DFT results

Within DFT-r2SCAN, the (011) surface of NiAuSn [Pnma] (no spin) is found to have a work function φ of 4.7 eV.
CuCrZrSe4 [Imma] was studied in DFT-r2SCAN, where its shear modulus equals 31 GPa and its E equals 81 GPa.
The (331) surface of Ni2TaGa [Fm-3m] (no spin) was studied in DFT-r2SCAN, where its E_surf equals 2.1 J m-2.
SrGaAsO [P63mc] was studied in derived from DFT (r2SCAN), where its energy gap Eg of the r²SCAN calculation used as input to G₀W₀ equals 1.78 eV.